According to r2SCAN, Sb-121 Moessbauer spectrometry of monoclinic PtSr2SbO6 [C2/m] has a δIS (Sb, rel. to InSb) of 7.14 mm/s, a Sb quadrupole coupling constant of 8.43 mm/s, a Vzz(Sb) of -19.2 ×10²¹ V/m² and an EFG asymmetry parameter η at the Sb site of 0.02.
According to r2SCAN, the 121Sb Mössbauer spectrum of LaCrSbO6 [Cc] has a δIS (Sb, rel. to InSb) of 7.66 mm/s, a Sb quadrupole coupling constant of -3.63 mm/s, a Vzz(Sb) of 8.29 ×10²¹ V/m² and an EFG asymmetry parameter η at the Sb site of 0.32.